Ni2ZnC (space group Fm-3m) / PET-OMat-S (machine-learned potential) (remark: doubtful: the cell is unstable against strain in DFT) / stiffness matrix element C11 162.3 GPa / stiffness matrix element C12 182.4 GPa / stiffness matrix element C44 -246.6 GPa
rutile TeO2 / SCAN (remark: doubtful) / density of states within about 0.2 eV of the Fermi energy 0.043 states/eV per atom